First-principles data

According to LDA, PbSiC$_2$ (space group P3m1, no. 156) (-2% biaxial strain in the (0001) plane) has an energy relative to the unstrained cell of 14.38 meV/atom and a mean in-plane stress, positive in tension of -8.992 GPa. According to PBEsol, CsAu3Se2 (space group P-3m1) has an elastic constant C13 of 11.25 GPa, an elastic constant C33 of 11.88 GPa, an elastic constant C44 of 11.45 GPa, a Poisson's ratio (Hill average) of 0.297, a longitudinal speed of sound in a polycrystal of 1.627 km/s and a transverse speed of sound in a polycrystal of 0.875 km/s. According to LDA, Ba$_2$ZrTiO$_6$ (space group Amm2, no. 38) (-0.5% uniaxial strain along [100]) (remark: doubtful) has a hole mass (harmonic mean over directions) of 1.364 m_e. At the PBE level, AlCu (space group P63/mmc) (on the lattice of SnCu) shows a resistivity times mean free path, ρλ (along c) of 7.015 10⁻¹⁶ Ω m².